DFT results

LiNbPt2 (P4/mmm)
functional: LDA
remark: doubtful: it includes the strain energy of another functional's geometry
formation energy from the elements: -0.64 eV atom⁻¹

NiCr2SnO6 (R3)
functional: r2SCAN
formation energy from the elements: -1.97 eV atom⁻¹

Co3FeAl4 (P4/mmm)
functional: MACE-MPA-0 (machine-learned potential)
formation energy from the elements: -0.54 eV atom⁻¹

Ga₃Cu₃SeS₅ (P31m)
functional: r2SCAN+D3(BJ)
remark: doubtful: it includes the strain energy of another functional's geometry
formation energy from the elements: -0.54 eV atom⁻¹

Ag₂InBS₄ (I-4)
functional: AM05
remark: doubtful: it includes the strain energy of another functional's geometry
formation energy from the elements: -0.30 eV atom⁻¹

CuAuIn₃ (P2/m)
functional: PBEsol
formation energy from the elements: -0.06 eV atom⁻¹

In₄BAs₃Sb₂ (Cm)
functional: PET-MAD-S 1.6 (machine-learned potential)
formation energy from the elements: -0.13 eV atom⁻¹

La₂NiGa₁₀ (I4/mmm)
functional: MACE-MPA-0 (machine-learned potential)
formation energy from the elements: -0.51 eV atom⁻¹